Simulation summary

According to optB88-vdW, Ir3Zn2 intermetallic (space group R-3m, No. 166) has a density of states within about 0.2 eV of the Fermi level of 0.631 states/eV per atom.
At the DFT-HSE06 level, the (100) surface of MgLa2 (space group Cmcm) (3.8 Å film) (remark: doubtful) shows a density of states within about 0.2 eV of the Fermi level of 1.011 states/eV per atom.
According to DFT-HSE06, NbPd7 intermetallic (space group I4/mmm, No. 139) has a density of states within about 0.2 eV of the Fermi level of 0.315 states/eV per atom.
At the DFT-r2SCAN level, Cu2Sn3 intermetallic (space group P63/mmc, No. 194) shows a density of states within about 0.2 eV of the Fermi level of 0.382 states/eV per atom.
According to DFT-r2SCAN, V2Pd3 intermetallic (space group I4/mmm, No. 139) has a density of states within about 0.2 eV of the Fermi level of 0.929 states/eV per atom.
According to DFT-HSE06, the (100) surface of NiAsS (nickel arsenide sulfide) (space group Pca21, No. 29) (8.4 Å film) has a density of states within about 0.2 eV of the Fermi level of 0.322 states/eV per atom.
At the HSEsol level, the (001) surface of PtAu4Ag4 intermetallic (space group I4/mmm, No. 139) (6.2 Å film) (remark: doubtful: the k-mesh, or the interpolation on it, may be too coarse) shows a density of states within about 0.2 eV of the Fermi level of 0.280 states/eV per atom.
According to MVS, a nanosheet of manganese cobalt selenide (MnCoSe2) (space group P-4m2, No. 115) (3 layers) has a density of states within about 0.2 eV of the Fermi level of 0.735 states/eV per atom, a spin polarisation near the Fermi level of -15.51 % and a largest spin moment on one atom of 3.864 μB.
According to DFT-r2SCAN, the (11-20) surface of NbAu2Ag intermetallic (space group R3m, No. 160) (4.4 Å film) has a density of states within about 0.2 eV of the Fermi level of 0.606 states/eV per atom.
According to DFT-PBEsol, the (101) surface of magnesium cobalt boride (MgCoB) (space group P4/nmm, No. 129) (11.9 Å film) has a density of states within about 0.2 eV of the Fermi level of 0.436 states/eV per atom.
At the DFT-PBEsol level, the (101) surface of Sc3NiZn2 intermetallic (space group P4/mmm, No. 123) (12.3 Å film) shows a density of states within about 0.2 eV of the Fermi level of 0.828 states/eV per atom.
At the DFT-PBEsol level, a Mn2Ag2AsS6(110) slab (space group C2/m, No. 12) (10.1 Å film) (remark: not the ground state) shows a density of states within about 0.2 eV of the Fermi level of 0.270 states/eV per atom, a spin polarisation near the Fermi level of 2.11 % and a largest spin moment on one atom of 3.102 μB.